Crystal & Symmetry & Case & Method & Result \\
\hline
trigonal Al$_{6}$PN$_{5}$ & P31m, #157 & - & GGA-PBEsol & electron band mass 0.29 m0 \\
trigonal CdMn$_{3}$Te$_{4}$ & P-3m1, #164 & FM ordering & vdW-DF-C09 & DOS near E$_{F}$ (about ±0.4 eV) 0.641 states/eV per atom; spin polarisation in the vicinity of the Fermi level -4.21 %; max. atomic spin moment m$_{s}$ 4.236 μ_B \\
monoclinic Ti$_{6}$CN$_{5}$ & C2/m, #12 & - & MACE-MPA-0 (machine-learned potential) & lowest optical phonon frequency at Γ (imaginary shown as negative) 178.9 cm^-1 \\
Au4In3Sn & Pmm2 & -3.6% uniaxial strain along [001] & r2SCAN+rVV10 & average volume per atom 21 Å3/atom \\